aqueous conversion of [Co(C6H6NO6)(H2O)2]⁻ (octahedral, quartet, ligand bound by 1 amine N and 3 carboxyl O) to [Co(C6H6NO6)(H2O)3]⁻ (capped octahedral, quartet, ligand bound by 1 amine N and 3 carboxyl O), balanced by liquid water; ligand, in any protonation state: nitrilotriacetate / ωB97M-V/SMD//B3LYP-D4 with 12 explicit outer waters and a learned potential's vibrations (remark: not checked against measurements; unsure by about 10 kJ/mol) / standard Gibbs energy change (ΔG°, 25 °C) 15.0 kJ/mol
the aqueous conversion of [VF4(OH)(H2O)]⁻ (octahedral, doublet) to [VF4(OH)]⁻ (trigonal bipyramidal, doublet), balanced by liquid water / ωB97M-V/SMD//B3LYP-D4 with no outer waters (remark: not checked against measurements) / standard Gibbs energy change (ΔG°, 25 °C) 2.1 kJ/mol
aqueous conversion of [Pt(SO4)2(H2O)2]²⁻ (square planar, singlet, ligand bound by 2 sulfuryl O) to [Pt(SO4)2(H2O)]²⁻ (square planar, singlet, ligand bound by 3 sulfuryl O), balanced by liquid water; ligand, in any protonation state: sulfate / PBE0-D3(BJ)/SMD//B3LYP-D4 with no outer waters (remark: not checked against measurements) / standard Gibbs energy change (ΔG°, 25 °C) 7.0 kJ/mol
aqueous conversion of [Zr(C2H4NO2)(C2H5NO2)(OH)(H2O)3]²⁺ (pentagonal bipyramidal, singlet, ligand bound by 1 amine N and 2 carboxyl O, protonated at amine N) to [Zr(C2H5NO2)2(OH)2(H2O)2]²⁺ (pentagonal bipyramidal, singlet, ligand bound by 3 carboxyl O, protonated at amine N ×2), balanced by liquid water; ligand, in any protonation state: glycinate / ωB97M-V/SMD//B3LYP-D4 with 12 explicit outer waters and a learned potential's vibrations (remark: not checked against measurements; unsure by about 10 kJ/mol) / standard Gibbs energy change (ΔG°, 25 °C) 18.0 kJ/mol
aqueous conversion of [Sr(C6H5O2)(H2O)7]⁺ (square antiprismatic, singlet, ligand bound by 1 phenolic O, protonated at phenolic O) to [Sr(C6H5O2)(H2O)6]⁺ (dodecahedral, singlet, ligand bound by 1 phenolic O and 1 phenolic OH, protonated at coordinated phenolic O), balanced by liquid water; ligand, in any protonation state: catecholate / ωB97M-V/SMD//B3LYP-D4 with no outer waters (remark: not checked against measurements) / standard Gibbs energy change (ΔG°, 25 °C) -5.4 kJ/mol
aqueous conversion of [Hf(C6H4O2)2(OH)(H2O)2]⁻ (pentagonal bipyramidal, singlet, ligand bound by 4 phenolic O) to [Hf(C6H4O2)2(OH)(H2O)]⁻ (octahedral, singlet, ligand bound by 4 phenolic O), balanced by liquid water; ligand, in any protonation state: catecholate / ωB97M-V/SMD//B3LYP-D4 with no outer waters (remark: not checked against measurements) / standard Gibbs energy change (ΔG°, 25 °C) -0.1 kJ/mol
the aqueous conversion of [Ce(C2H3O2)2(H2O)6]²⁺ (bicapped square antiprismatic, singlet, ligand bound by 4 carboxyl O) to [Ce(C2H3O2)2(H2O)6]²⁺ (dodecahedral, singlet, ligand bound by 2 carboxyl O), ligand, in any protonation state: acetate / ωB97M-V/SMD//B3LYP-D4 with no outer waters (remark: not checked against measurements) / standard Gibbs energy change (ΔG°, 25 °C) 8.9 kJ/mol
the aqueous conversion of [Bi(C2H4NO2)(OH)(H2O)3]⁺ (pentagonal pyramidal, singlet, ligand bound by 1 amine N and 1 carboxyl O) to [Bi(C2H4NO2)(OH)(H2O)2]⁺ (square pyramidal, singlet, ligand bound by 1 amine N and 1 carboxyl O), balanced by liquid water; ligand, in any protonation state: glycinate / LC-ωPBE-D3(BJ)/SMD//B3LYP-D4 with no outer waters (remark: not checked against measurements) / standard Gibbs energy change (ΔG°, 25 °C) -8.4 kJ/mol
aqueous conversion of [Hf(C4H6NO4)(OH)3(H2O)2] (distorted octahedral, singlet, ligand bound by 1 carboxyl O, protonated at amine N) to [Hf(C4H5NO4)(OH)2(H2O)] (octahedral, singlet, ligand bound by 1 amine N and 2 carboxyl O), balanced by liquid water; ligand, in any protonation state: L-aspartate / PBE0-D3(BJ)/SMD//B3LYP-D4 with no outer waters (remark: not checked against measurements) / standard Gibbs energy change (ΔG°, 25 °C) -7.6 kJ/mol
aqueous conversion of [Zn(NO3)3(H2O)3]⁻ (octahedral, singlet, ligand bound by 3 O) to [Zn(NO3)3(H2O)2]⁻ (octahedral, singlet, ligand bound by 4 O), balanced by liquid water; ligand, in any protonation state: nitrate / LC-ωPBE-D3(BJ)/SMD//B3LYP-D4 with no outer waters (remark: not checked against measurements) / standard Gibbs energy change (ΔG°, 25 °C) -5.8 kJ/mol
the aqueous conversion of [As(C3H3O4)2(OH)4]⁻ (octahedral, singlet, ligand bound by 2 carboxyl O, protonated at carboxyl O ×2) to [As(C3H2O4)(C3H3O4)(OH)3]⁻ (octahedral, singlet, ligand bound by 3 carboxyl O, protonated at carboxyl O), balanced by liquid water; ligand, in any protonation state: malonate / LC-ωPBE-D3(BJ)/SMD//B3LYP-D4 with no outer waters (remark: not checked against measurements) / standard Gibbs energy change (ΔG°, 25 °C) -24.9 kJ/mol
aqueous conversion of [Ag(C10H12N2O8)(H2O)]³⁻ (roughly trigonal bipyramidal, singlet, ligand bound by 2 amine N and 2 carboxyl O) to [Ag(C10H12N2O8)]³⁻ (trigonal bipyramidal, singlet, ligand bound by 2 amine N and 3 carboxyl O), balanced by liquid water; ligand, in any protonation state: ethylenediaminetetraacetate / ωB97M-V/SMD//B3LYP-D4 with no outer waters (remark: not checked against measurements) / standard Gibbs energy change (ΔG°, 25 °C) -2.8 kJ/mol
aqueous conversion of [RuO2(C2O4)(H2O)] (trigonal bipyramidal, triplet, ligand bound by 2 carboxyl O) to [RuO(C2O4)(OH)2] (square pyramidal, singlet, ligand bound by 2 carboxyl O), balanced by liquid water; ligand, in any protonation state: oxalate / r²SCAN-D4/SMD//B3LYP-D4 with no outer waters (remark: not checked against measurements) / standard Gibbs energy change (ΔG°, 25 °C) -12.4 kJ/mol
aqueous conversion of [Hg(C2H4NO2)2(H2O)2] (distorted octahedral, singlet, ligand bound by 2 amine N and 2 carboxyl O) to [Hg(C2H4NO2)2] (seesaw, singlet, ligand bound by 2 amine N and 2 carboxyl O), balanced by liquid water; ligand, in any protonation state: glycinate / PBE0-D3(BJ)/SMD//B3LYP-D4 with no outer waters (remark: not checked against measurements) / standard Gibbs energy change (ΔG°, 25 °C) -19.3 kJ/mol
aqueous conversion of [Cu(C5HF6O2)(H2O)4]⁺ (octahedral, doublet, ligand bound by 2 carbonyl O) to [Cu(C5HF6O2)(H2O)2]⁺ (square planar, doublet, ligand bound by 2 carbonyl O), balanced by liquid water; ligand, in any protonation state: hexafluoroacetylacetonate / ωB97M-V/SMD//B3LYP-D4 with no outer waters (remark: not checked against measurements) / standard Gibbs energy change (ΔG°, 25 °C) 16.7 kJ/mol
aqueous conversion of [InI2(H2O)4]⁺ (distorted octahedral, singlet) to [InI2(H2O)5]⁺ (pentagonal bipyramidal, singlet), any H2O consumed or released counted as liquid water / PBE0-D3(BJ)/SMD//B3LYP-D4 with no outer waters (remark: not checked against measurements) / standard Gibbs energy change (ΔG°, 25 °C) 29.1 kJ/mol